First-principles data

compound, symmetry, case, method, lowest optical phonon frequency at Γ (imaginary shown as negative) [cm-1]
Sc2TiGeC, P4/mmm, -, MACE-MPA-0 (machine-learned potential), 72.26
rock-salt InN, Fm-3m, -1% uniaxial strain along [111], GFN1-xTB (tight binding), 256.9